First-principles data

compound, space group, case, functional, remark, highest phonon wavenumber at q = 0 (without LO–TO splitting) [cm^-1]
Ge4S2Se5Te, P3m1, -, r2SCAN+rVV10, without LO-TO splitting, 359
CdHg2S5SeZn3, Cm, +3.6% biaxial strain parallel to (001), DFT-r2SCAN, without LO-TO splitting, 305